Calculated properties

Al3Pd2 in P-3m1, no. 164, point defect Pd_Al, 1a sublattice of Al
functional: r2SCAN meta-GGA
relaxation volume V_rel calculated with a supercell of 180 lattice sites: 2.8 Å³
shortest defect–Pd distance: 2.65 Å
off-center displacement of the Pd defect atom: 0.31 Å
Bader net charge of the palladium atom forming the defect: -0.59 e

reaction Zn(N(CH3)2)(C2H5)* → Zn(N(CH3)2)* + C2H5* on Mo(110)
functional: rev-vdW-DF2
Zn-C separation at the saddle point for the dissociating bond: 2.17 Å
imaginary frequency of the transition state (magnitude, rigid slab): 134 1/cm
net Bader charge of the adsorbate at the transition state: -0.54 e
zero-point energy contribution to the forward activation barrier: -0.05 eV